{"compound": "m-HfO2", "system": "calcium–fluorine defect pair (Ca_{Hf}–F_{O}), most favourable atomic arrangement for each defect charge", "method": "r²SCAN", "remark": "not checked against measurements", "relaxation volume of the defect with charge -1, electron chemical potential at the VBM [Å³]": 8.3, "trace of the relaxation volume tensor for q = -1, EF at the CBM [Å³]": 7.4, "slope of defect formation energy vs. (001) biaxial tensile strain, charge state -1, Fermi level at VBM [meV/%]": -141, "formation energy change per unit tensile strain under [100] uniaxial stress, q = -1, EF at the valence band maximum [meV/%]": -93}
{"compound": "Ti2AlC", "space_group": "No. 194", "system": "interstitial tungsten (W_{i}) diffusion", "method": "RPBE on r2SCAN geometries", "remark": "not checked against measurements; a lower, disordered structure isn't counted", "energy of the true interstitial relative to the lowest-energy configuration, in which it occupies a host site [eV]": 0.07}
{"compound": "bixbyite In2O3", "space_group": "No. 206", "system": "nitrogen–titanium defect pair (N_{O}–Ti_{In}), most favourable atomic arrangement for each defect charge", "method": "HSE06", "remark": "an unsure charge correction; not checked against measurements", "pressure coefficient of ε(+3/+2) − EV [meV/GPa]": -40, "pressure coefficient of the depth of the (+3/+2) charge transition level below the conduction band edge [meV/GPa]": 77}
{"compound": "α-cristobalite SiO2(101) with 4.9 Q³ silanols/nm²", "system": "C atom (in C7H15N2, which has no bond to the surface; bonded to N and 2 C; one of 2 alike) of reacted N,N'-dimethyl-2,4-pentanediimine (enamine) (turned into C7H15N2 (with H from the slab, with no bond to the surface)), coverage = 0.61/nm2", "method": "HSE06 ΔSCF on r2SCAN+rVV10 geometries", "remark": "not checked against measurements; other products may be lower", "core-level C 1s binding-energy shift (relative to C bonded to N and 2 C in gaseous Hnacnac, a mean over 2 such atoms) [eV]": 1.47}
{"compound": "heavily doped β-Ga2O3 (C2/m) in which B occupies 1.67% of the Ga positions (N_B = 6.3×10²⁰ cm⁻³)", "system": "dopants: neutral and periodic, site neighbors: 4 O, lattice: undoped r2SCAN, site symmetry: m, SOC: off", "method": "LAK on r2SCAN geometries", "remark": "not checked against measurements; another form is close in energy, and other methods may prefer it", "conduction band velocity renormalization v/v_undoped at the nominal Fermi level for one electron per dopant (corrected for Brillouin-zone folding)": 0.99, "spectral weight of the unfolded conduction band at the level corresponding to one electron per dopant [%]": 98, "proportion of conduction-band wavefunction weight on B sites at EF assuming one electron per dopant [%]": 0.2, "conduction-band character from the original atom on the dopant site before substitution, at the one-electron-per-dopant Fermi level [%]": 0.8}
{"compound": "missing oxygen atom near the interface of o-HfO2(100) on a-Al2O3", "system": "interface 2, depth 1.9 Å into a-Al2O3, 3 aluminum neighbors", "method": "HSE06", "remark": "one site in one model; a metastable level; not converged with the cell's size; a lower structure may be missing; this method missed its lab check", "E(+2/+1) − Ev, orthorhombic HfO2 [eV]": 4.48, "(+2/+1) CTL below the CBM of orthorhombic HfO2 [eV]": 1.55, "defect level (+2/+1) above EV of a-Al2O3 [eV]": 4.04, "(+2/+1) charge transition level below the CBM of amorphous Al2O3 [eV]": 1.40}
{"compound": "CO adsorbate on a clean ZrN(100) substrate", "system": "molecular adsorption, coverage 0.73 nm⁻²", "method": "rev-vdW-DF2", "remark": "the program warned about an electronic state", "shortest interfacial C-Zr bond, adsorbate C to substrate Zr [Å]": 2.26}
{"compound": "hexagonal La2O3", "space_group": "P-3m1", "system": "N on O's site, charge +4, at a 4-fold site of O, C1 but nearly Cs symmetry, local vibrational mode: the 3rd highest of 3, mostly of atoms other than the defect's N", "method": "r²SCAN", "remark": "its lab check passed, but had no case like this", "harmonic wavenumber ν̃ [cm⁻¹]": 648, "harmonic LVM frequency (defect nitrogen as ¹⁵N instead of ¹⁴N) [cm⁻¹]": 647}
{"compound": "gas-phase abstraction MoH2(EtCp)2 + OH → MoH(EtCp)2 + H2O", "method": "ωB97X-D3(BJ)", "reacting Mo-H bond length in reactant 1 [Å]": 1.67, "BO_Mayer(Mo–H) of the reacting bond in reactant 1": 0.84, "q_Hirshfeld(Mo) in the first reactant [e]": 0.35}
{"compound": "monoclinic Hf0.75Zr0.25O2, space group P21/c, doped with yttrium (12.5% of cation sites) and containing 3.12% compensating oxygen vacancies", "system": "fully relaxed Hf21Zr7Y4O62 supercell, one special quasi-random structure", "method": "r2SCAN+rVV10", "pseudocubic lattice parameter, shortest axis [Å]": 5.151, "pseudocubic lattice parameter bpc, with apc ≤ bpc ≤ cpc [Å]": 5.206, "longest pseudocubic axis [Å]": 5.305}
{"compound": "polar orthorhombic ZrO2 (space group Pca2_1) with 3.12% of the cations replaced by Si and 3.12% by Ti", "system": "zero stress, single Zr30SiTiO64 SQS, homogeneous polarization switching via Pbcm, O ions crossing the cation planes", "method": "LDA", "remark": "the same calculation in r2SCAN+rVV10 missed its lab check; the polar phase is strongly distorted; real films switch at far lower fields", "ideal coercive field from the steepest point of the switching energy profile, forward [MV/cm]": 24.8, "backward intrinsic coercive field (maximum-slope estimate from the switching path) [MV/cm]": 13.7}
{"compound": "extra O atom at an interstitial site near the amorphous Al2O3/amorphous InGaZn4O7 interface", "system": "depth of 0.1 Å in amorphous Al2O3 from interface 1, 2 O neighbor(s) in charge state +2, 2 Al and 3 Zn neighbor(s) in charge state -2", "method": "HSE06", "remark": "one site in one model; the defect moves or rebonds away from this site", "total spin magnetisation in charge state -2 [Bohr magnetons]": 0.00, "shortest interatomic distance from the O atom to a bonded neighbour, Al, charge state -2 [Å]": 1.930, "IAO charge of the O atom, charge state -2 [e]": -1.13}
{"compound": "Si vacancy near the interface of nitrided SiO2 on Si(110)", "system": "depth 2.7 Å in Si (interface 1), site coordinated by 4 Si", "method": "TASK", "remark": "one site in one model; shallow levels aren't counted; a nearby site is lower; a lower state of another sort isn't counted; the defect moves or rebonds away from this site; includes a wider rearrangement of the stack; its rebonding leaves an atom further out short of a bond", "stable charge state q for EF = EV (Si) [e]": 1, "stable defect charge at the n-type limit of the Si gap (EF = E_CBM) [e]": 0.00}
{"compound": "heavily doped β-Ga2O3 (C2/m) in which Lu occupies 1.67% of the Ga positions (N_Lu = 6.3×10²⁰ cm⁻³)", "system": "periodically repeated neutral dopants, site with 6 O neighbors, r2SCAN lattice constants of the pristine host, no SOC", "method": "r²SCAN", "remark": "the same calculation in HSE06 missed its lab check", "calculated change in Eg with doping (host-like valence edge to host-like conduction edge) [eV]": 0.064}
{"compound": "amorphous In-Ga-Zn oxide (In:Ga:Zn = 3:2:1)", "system": "O atom (neighbours Ga at 1.84 Å (which has 4 O), Ga at 2.08 Å (6 O), In at 2.13 Å (4 O), In at 2.39 Å (6 O)), defect-free, quenched sample 5, 1 eV broadening, energy scale calibrated to ZnO's measured peak", "method": "r2SCAN with a full core hole", "remark": "not checked against measurements; a learned potential made the glass", "O K-edge absorption intensity at the top of peak 1 of 3 (as a cross section) [Mb]": 0.87, "peak absorption cross section at the oxygen K edge (2nd peak out of 3) [Mb]": 1.13, "photoabsorption cross-section σ at the 3rd of 3 O K-edge peaks [Mb]": 0.96}
{"compound": "F elimination from adsorbed TaF5 to adsorbed TaF4 on Si-terminated TaSi2(10-12) already carrying 15.7 F/nm²", "system": "supercell area of 1.53 nm²", "method": "RPBE//rev-vdW-DF2", "remark": "the layer has a lower arrangement that the search missed; the surface itself rearranges; counts from the reactant's rearranged layer; the search may have missed a lower arrangement of the layer; may include a further rebuilding of the surface", "transition-state destabilisation relative to the clean surface, both energies referenced to the gas (positive = less stable) [eV]": 0.35}
{"compound": "3C-SiC", "system": "aluminum–carbon defect pair (Al_{Si}–C_{Si}), 3C polytype, charge 0, spin 1/2, about Cs symmetry, nucleus: C with 1 C at 1.69 Å and 3 Si at 1.92 to 1.93 Å, 2.6 Å from the atom with the most spin", "method": "HSE06", "principal ¹³C hyperfine coupling constant of smallest magnitude [MHz]": 18.8, "principal ¹³C hyperfine coupling constant of intermediate magnitude [MHz]": 18.9, "¹³C hyperfine principal value Azz (largest in magnitude) [MHz]": 37.8, "core polarisation term of the ¹³C isotropic HFCC [MHz]": -6.45}
{"compound": "amorphous In-Zn-O with In:Zn = 1:3", "system": "O atom (bonded to 4 Zn; 3.02 Å from the defect) at an O vacancy with one H 4.1 Å away (charge -1; as H on metal; the missing O was bonded to 1 In and 3 Zn; the metals nearest to the vacant site are In at 1.4 Å, Zn at 1.8 Å, Zn at 2.1 Å, Zn at 2.7 Å and Zn at 3.3 Å)", "method": "LAK on r2SCAN geometries", "remark": "such values missed their lab check; a learned potential made the glass; it may ionize in a larger cell; metals trap two of the electrons, and in HSE06 such forms are almost never as stable as charge +1", "¹⁷O quadrupolar coupling constant C_Q [MHz]": -2.28}
{"compound": "clean Cu2O(111)", "system": "B atom (in B2H6; bonded to 3 H, and to O of the surface) of reacted B2H6 (rearranged), coverage = 0.81/nm2", "method": "r2SCAN+rVV10", "remark": "another termination may be more stable; the surface is metastable, as it has a lower form; includes a rearrangement of the slab; other products may be lower", "shortest B-H bond distance [Å]": 1.20, "B-H bond length (max) [Å]": 1.39, "B–O(surf) bond length [Å]": 1.49, "height relative to the topmost heavy atom of the surface before adsorption [Å]": 1.4}
{"compound": "antiferrodistortive SrTiO3", "system": "osmium atom occupying a titanium lattice site (Os_{Ti}), charge +3, spin 1/2, about C1 symmetry, nucleus: Os with 6 O at 1.82 to 1.89 Å, part of the defect and with the most spin", "method": "HSE06", "remark": "some of the distortion may be the host's own", "integrated spin magnetization in the atom's Voronoi volume [electrons]": 0.595, "l = 0 projected spin population in the atom's PAW sphere [electrons]": 0.031, "p contribution to the site's PAW-sphere spin magnetisation [electrons]": 0.005, "d-orbital spin population in the atom's PAW sphere [electrons]": 0.613, "atomic f spin population ρf (PAW sphere) [electrons]": -0.010}
{"compound": "SiO2 on Si0.75Ge0.25(001) strained to Si", "system": "Si dangling bond (backed by two Si and one Ge, a centre of the Pb family) near the interface, 0.9 Å into the Si0.75Ge0.25 from interface 1, total charge 0, reaction: Si-H + H2S → Si-SH + H2", "method": "r2SCAN + harmonic transition-state theory", "remark": "one path at one site in one model; the products have a lower arrangement; only H's modes are counted; no tunnelling; not checked against measurements", "H/D KIE for the reverse step at 125 °C": 2.8, "H/D KIE for the reverse step at 400 °C": 2.2}
{"compound": "Ga dangling bond (backed by three N) with added NH2 near the interface of Al2O3 on Al0.25Ga0.75N(0001)", "system": "Ga-face Al0.25Ga0.75N(0001)/Al2O3, interface no. 1, 0.8 Å on the Al0.25Ga0.75N side", "method": "HSE06", "remark": "one site in one model; a metastable level; the glass itself may hold the carrier; a lower structure may be missing; the passivant also bonds to other atoms; its depth differs with its charge; this method missed its lab check", "(+2/+1) charge transition level above the VBM of Al0.25Ga0.75N [eV]": 0.74, "(+1/0) charge transition level above the VBM of Al0.25Ga0.75N [eV]": 0.69}
{"compound": "anatase TiO2(101), bare", "system": "reaction SiCl4 → SiCl3* + Cl* (dissociative adsorption), cell area 1.16 nm²", "method": "RPBE//r2SCAN+rVV10", "remark": "not checked against measurements", "E_ads before reaction (negative = bound) [eV]": 0.37, "E(product) − E(separated reactants) [eV]": 0.11}
{"compound": "amorphous mixed oxide of indium, gallium and zinc in the atomic proportions 2:3:1", "system": "O atom (neighbours Ga at 1.86 Å (which has 4 O), In at 2.10 Å (4 O), In at 2.27 Å (6 O); 3.09 Å from the defect) at an O vacancy with one H 3.0 Å away (charge 0; as H on metal; the missing O was bonded to 2 In, 1 Ga and 1 Zn; the metals nearest to the vacant site are In at 1.9 Å, In at 2.0 Å, In at 2.6 Å, In at 2.9 Å and In at 3.4 Å)", "method": "r²SCAN", "remark": "a learned potential made the glass; the structure isn't a minimum in HSE06; this form is never the stable one in HSE06", "site-projected s spin magnetisation (PAW sphere) [electrons]": 0.008, "p spin population ρp inside the atom's PAW sphere [electrons]": 0.087}
{"compound": "B1 MgO", "system": "gallium–hydrogen defect pair (Ga_{Mg}–H_{i}), charge: +1 e, electron spin: 1/2, point group: ~C4v", "method": "HSE06", "remark": "this charge is never the stable one", "N↑ − N↓ summed over all Ga atoms [electrons]": 0.20, "N↑ − N↓ summed over all H atoms [electrons]": 0.26, "N↑ − N↓ summed over all Mg atoms [electrons]": 0.04, "N↑ − N↓ summed over all O atoms [electrons]": 0.50}
{"compound": "perovskite CaTiO3 with 1 In for Ti and 1 interstitial H in 8 formula units", "system": "lowest arrangement found, stress-free, space group P1, pseudocubic axes a ≤ b ≤ c", "method": "r2SCAN+rVV10", "remark": "not checked against measurements", "cell parameter a [Å]": 3.833, "lattice constant b [Å]": 3.856, "lattice parameter c [Å]": 3.864, "cell volume per formula unit [Å³]": 57.09, "average M–X–M angle between connected octahedra [deg]": 151.3, "maximum deviation of the cell angles from 90° [deg]": 1.6}
{"compound": "rupture of the Si–N bond between SiF2 and NH in ring SiF2NH(SiH2NH) (cluster model of silicon nitride) by H2O in water", "system": "microsolvated by 3 additional waters, in pure water, associative channel", "method": "LC-ωPBE-D3(BJ)/SMD//B3LYP-D4", "remark": "this method missed its lab check; ωB97M-V's Si-N barriers are far below those from measured etch rates", "ΔG‡ at 25 °C (maximum rise in G from the reactants or any prior minimum) [kJ/mol]": 29.1, "lg(k/s⁻¹) per bond from Eyring theory in pure H2O at 25 °C": 7.7}
{"compound": "surface reaction NH3_ads → NH2_ads + H_ads on Ir(111) with 9.7 × 10¹⁴ cm⁻² of preadsorbed O", "system": "supercell area of 1.03 nm²", "method": "RPBE//rev-vdW-DF2", "remark": "not checked against measurements; the layer rearranges into a higher form than its reference, and a lower one may exist; the search may have missed a lower arrangement of the layer", "reaction energy with each species adsorbed separately [eV]": 1.67}
{"compound": "TiSi", "space_group": "Pnma", "system": "free-standing 1.45 nm thick (010) film, 8 atomic layers", "method": "r²SCAN", "separation of atomic planes 1 and 2 from the top after relaxation [Å]": 1.767, "separation of atomic planes 2 and 3 from the top after relaxation [Å]": 1.833, "separation of atomic planes 3 and 4 from the top after relaxation [Å]": 1.816}
{"compound": "TiSi2", "space_group": "P6222", "system": "C40 structure, in tension along [0001], other stresses relaxed", "method": "PBEsol", "true tensile stress at 1% strain [GPa]": 3.92, "true tensile stress at 2.5% strain [GPa]": 9.37, "true tensile stress at 5% strain [GPa]": 17.2, "true tensile stress at 7.5% strain [GPa]": 23.5, "true tensile stress at 10% strain [GPa]": 28.4}
{"compound": "O vacancy near the interface of SiO2 on the (0001) and (000-1) faces of 4H-SiC", "system": "3.1 Å into the amorphous SiO2 from interface 1, the Si face, (0001), of 4H-SiC against SiO2, total charge 0, reaction: Si-Si + a free H atom → Si• + H-Si, or a bridge of H", "method": "HSE06 + transition-state theory with a kT/h prefactor", "remark": "one path at one site in one model; the reactants have a lower arrangement; not checked against measurements", "log10 kf (kf in s⁻¹, ZPE-corrected) at 125 °C": 1.6, "log10 kf (kf in s⁻¹, ZPE-corrected) at 400 °C": 6.4}
{"compound": "NH4⁺-assisted Ta–O cleavage by aqueous HF2⁻ in the TaO(OH)2-OTaO(OH)2 model of Ta2O5", "system": "3 extra explicit H2O, [preassociated etchant] = 1 M, via initial coordination of the entering group to the metal", "method": "ωB97M-V/C-PCM//B3LYP-D4", "remark": "this method missed its lab check; includes the metal's uptake of water; the metal may hold too few waters; forms with a further bridge, which can be much lower, were left out", "G(reactant complex) − G(separated reactants) at 25 °C [kJ/mol]": -108.9, "Gibbs free energy of the first intermediate (bond intact, new non-water ligand on the metal) relative to the separated reactants at 25 °C [kJ/mol]": -187.8, "free energy at 25 °C of the third activated complex (2 hydrogen transfers) with the separated reactants taken as zero [kJ/mol]": -157.1, "Gibbs energy ΔG at 25 °C of the third intermediate referenced to the separated reactants (uncleaved bond, new ligand other than water at the metal centre) [kJ/mol]": -190.8, "ΔG of the product complex vs. separated reactants (25 °C) [kJ/mol]": -188.6}